According to r2SCAN+SOC, PtAuAg2 (P-6m2) (remark: doubtful: it includes the strain energy of another functional's geometry) has a ΔHf of -0.05 eV per atom.
According to DFT (PBEsol), FrBiN2 (Fd-3m) (remark: without LO-TO splitting) has a highest Γ-point phonon frequency of 754 cm-1.